{"formula": "bixbyite In2O3", "case": "zinc-on-indium substitution adjacent to the hydrogen interstitial, charge 0, on the In site with 6 O at 2.13 to 2.23 Å", "xc": "r2SCAN meta-GGA", "Bader charge of O (mean over 2 atoms 3.6 Å from the defect's centre) [e]": -1.29, "Bader charge of In (one atom 4.0 Å from the defect's centre) [e]": 1.94, "Bader charge of O (one atom 4.0 Å from the defect's centre) [e]": -1.29, "Bader charge of O (mean over 2 atoms 4.1 Å from the defect's centre) [e]": -1.29}
{"formula": "ZnO", "case": "zirconium-on-zinc substitution, charge +2", "xc": "r2SCAN meta-GGA", "Bader charge of O (mean over 4 atoms 2.0 Å from the defect's centre) [e]": -1.29, "Bader charge of O (one atom 3.0 Å from the defect's centre) [e]": -1.30, "Bader charge of Zn (mean over 6 atoms 3.3 Å from the defect's centre) [e]": 1.27, "Bader charge of Zn (mean over 4 atoms 3.4 Å from the defect's centre) [e]": 1.28}